First-principles data

kyanite-type Al2GeO5, vacancy on the O sublattice, 2i site at (0.25, 0.51, 0.73), under the growth conditions most favorable for the defect
functional: r2SCAN with HSE06 band edges
remark: further charges may be stable
defect formation energy at the valence band maximum (q = +2): -3.20 eV
defect formation energy at the valence band maximum (q = +1): -0.20 eV
defect formation energy at the valence band maximum (q = 0): 2.01 eV

NdBi2O4I (P4/mmm), Te on I's site
functional: r2SCAN with HSE06 band edges
zero-phonon line energy E_ZPL for capture of an electron by the defect with charge 0: 0.86 eV
Franck–Condon relaxation energy on electron trapping by the 0 charge state: 0.37 eV
average phonon energy for electron capture in charge state 0: 26 meV
S (Huang–Rhys, lower bound) for e⁻ capture at q = 0: 14.6
classical CC-diagram barrier to nonradiative electron trapping by a defect of charge 0: 0.16 eV
PL band maximum ħω_max for radiative capture of a CBM electron in charge state 0: 0.48 eV

PdPtAgZn (P4mm), (001) surface, terminated by Ag over Pt
functional: r2SCAN meta-GGA
work function φ: 4.2 eV

zinc-blende SiGe, complex of a P atom occupying a Si lattice site and a P atom occupying a Ge lattice site, modeled as an ordered alloy
functional: r2SCAN meta-GGA
remark: P_Ge–P_Si(+2) can rearrange into a lower defect; P_Ge–P_Si can rearrange into a lower defect
charge-state transition level (+2/+1) referenced to the VBM: 0.05 eV

CaCuSn3 (Cmmm), (131) surface, terminated by CuSn3 over 2 Ca
functional: r2SCAN meta-GGA
mean tensile surface stress (τ11 + τ22)/2: 0.5 N/m

CuZrF6 (P-1), (111) surface, ending in F over 2 F
functional: r2SCAN meta-GGA
empty surface state depth below EC: 0.79 eV
mean tensile surface stress (τ11 + τ22)/2: 0.8 N/m

La5Si3O (I4/mcm), (101) surface, terminated by half a layer of La over La and Si
functional: r2SCAN meta-GGA
surface energy σ: 1.0 J/m2

β-gallium oxide (C2/m), complex of a vacancy on the O sublattice and a S atom occupying an O lattice site
functional: HSE06 hybrid DFT
remark: S_O–v_O(+6) may not be converged; the host may rearrange around S_O–v_O(+6)
charge-state transition level (+6/+4) referenced to the VBM: 0.41 eV
charge-state transition level (+6/+4) under the CBM: 3.77 eV